HSE06 hybrid DFT predicts that SrCaTi₂O₆ (Fm-3m) (remark: doubtful: it includes the strain energy of another functional's geometry) has a ΔE_mix vs. Pm-3m SrTiO₃ and Pm-3m CaTiO₃ of 2.622 meV/atom.